{"compound": "Fe14IrGe", "space_group": "Cmmm", "method": "r²SCAN", "plasma frequency [eV]": 4.05, "√⟨v_F²⟩ [×10⁵ m/s]": 3.62, "λ × ρ0 [×10⁻¹⁶ Ω m²]": 14.0, "ωp,min [eV]": 3.71, "largest intraband plasma frequency [eV]": 4.59, "ρλ along the most favorable axis [×10⁻¹⁶ Ω m²]": 11.0}